First-principles data

Task: estimate the mTASK result for Mg6 S2 Se1 Te3 (P3m1).
Answer: hole conductivity effective mass (directional harmonic mean) 0.622 mₑ

Task: estimate the GW (G0W0 from HSE06) result for Ca1 Ge2 O5 (P1̄).
Answer: computed E_g 5.68 eV

Q: What does LDA give for Ge1 Mg1 P2 (I4̄2d)?
A: The computed E_g is 1.38 eV.
As measured, Ge1 Mg1 P2 (sphalerite, F-43m) has a band gap of 2.0 eV.

Q: What does r²SCAN+D3(BJ) give for Ba1 Mn2 O8 (P3̄m1)?
A: The enthalpy of formation is -1.67 eV per atom.